Simulation summary

PBEsol+DMFT gives Ru2Pt3Ag3 [No. 25] a largest persistent d-electron local moment in the paramagnet of 0.869 μB, a max. instantaneous d moment of 1.752 μB and a quasi-particle mass in units of the bare band mass of 1.534. PBEsol+DMFT predicts that V3Se4 [No. 2] (under uniaxial strain of +0.75% in the [001] direction) has a largest persistent d-electron local moment in the paramagnet of 2.137 μB and a max. instantaneous d moment of 2.568 μB. PBEsol+DMFT gives L12 CoPt3 a largest persistent d-electron local moment in the paramagnet of 1.741 μB and a max. instantaneous d moment of 1.968 μB. PBEsol+DMFT gives CuSc4MnSe8 [No. 160] a largest persistent d-electron local moment in the paramagnet of 4.156 μB and a max. instantaneous d moment of 4.247 μB. PBEsol+DMFT gives CrCo2Sn [No. 225] (with the lattice vectors of CrRh2Sn) a largest persistent d-electron local moment in the paramagnet of 3.935 μB and a max. instantaneous d moment of 4.096 μB. PBEsol+DMFT predicts that VNi8 [No. 139] has a largest persistent d-electron local moment in the paramagnet of 0.175 μB, a max. instantaneous d moment of 1.885 μB and a quasi-particle mass in units of the bare band mass of 1.777. PBEsol+DMFT gives CaMn2As2 [No. 164] (remark: not the ground state) a largest persistent d-electron local moment in the paramagnet of 2.887 μB and a max. instantaneous d moment of 3.214 μB. PBEsol+DMFT gives VHf3S4Te4 [No. 156] (+1.2% [11-20]/[0001] shear strain) a largest persistent d-electron local moment in the paramagnet of 1.243 μB, a max. instantaneous d moment of 2.213 μB and a quasi-particle mass in units of the bare band mass of 2.077. PBEsol+DMFT gives Ni2Au [No. 164] (with the lattice vectors of Rh2Au) a largest persistent d-electron local moment in the paramagnet of 0.559 μB, a max. instantaneous d moment of 1.044 μB and a quasi-particle mass in units of the bare band mass of 4.074. PBEsol+DMFT predicts that vanadium(IV) sulfide [No. 194] has a largest persistent d-electron local moment in the paramagnet of 0.444 μB, a max. instantaneous d moment of 1.819 μB and a quasi-particle mass in units of the bare band mass of 1.398. PBEsol+DMFT gives T′-La-438 (under 8 GPa pressure) a largest persistent d-electron local moment in the paramagnet of 0.470 μB, a max. instantaneous d moment of 1.053 μB and a quasi-particle mass in units of the bare band mass of 3.274. PBEsol+DMFT predicts that Mg2Fe2Ge2N [No. 12] (biaxial ε_∥ = +0.5%, (010) plane) has a largest persistent d-electron local moment in the paramagnet of 0.319 μB, a max. instantaneous d moment of 1.802 μB and a quasi-particle mass in units of the bare band mass of 1.400. PBEsol+DMFT predicts that FeIrPt6 [I4/mmm] (+1% biaxial strain in the (001) plane) has a largest persistent d-electron local moment in the paramagnet of 2.808 μB and a max. instantaneous d moment of 2.981 μB. PBEsol+DMFT predicts that Mn2Co2Al7 [No. 12] (biaxial ε_∥ = +2%, (001) plane) has a largest persistent d-electron local moment in the paramagnet of 1.827 μB and a max. instantaneous d moment of 2.533 μB. PBEsol+DMFT gives cubic CaVO3 [No. 221] (with the lattice vectors of SrVO3) a largest persistent d-electron local moment in the paramagnet of 0.400 μB, a max. instantaneous d moment of 1.578 μB and a quasi-particle mass in units of the bare band mass of 1.654. PBEsol+DMFT predicts that A15 Cr3Ir (under 15 GPa pressure) has a largest persistent d-electron local moment in the paramagnet of 0.391 μB, a max. instantaneous d moment of 2.000 μB and a quasi-particle mass in units of the bare band mass of 1.359.